Crystal, Symmetry, System, Functional, Remark, Result
an extra Na atom in amorphous W39Si23N38, -, "relaxed from the largest voids, mean over sites", DFT-r2SCAN, a learned potential made the glass, Bader charge of Na at its equilibrium site 0.83 e; Bader volume of Na at rest 7.5 Å³; μ(Na) at the equilibrium site 0 μB; dNN of Na at its relaxed site 2.22 angstrom
Ru2Al3, I4/mmm, "Na diffusion by exchange with a vacancy, on Ru's site, paired with a vacancy of Ru", DFT-r2SCAN, -, Bader atomic charge of sodium in the transition-state configuration 0.73 e; μ(Na) at the transition state 0 μB; relaxation volume at the saddle point 13.0 Å³; shortest Na-Al interatomic distance at the saddle point 2.65 angstrom; shortest Na-Ru interatomic distance at the saddle point 2.99 angstrom
Na atom dissolved interstitially in amorphous HfAl2O5, -, "charge +1, mean over cells' lowest sites", DFT-r2SCAN, a learned potential made the glass, QB(Na) 0.88 e; total spin moment of the cell 0.0 μB
cuprite Cu2O, -, "Na–Na complex (NaCu–NaCu), charge 0, atom: Na with 4 O at 2.19 to 2.44 Å, part of the defect", DFT-r2SCAN, -, Na Bader charge q (ground state) 0.85 e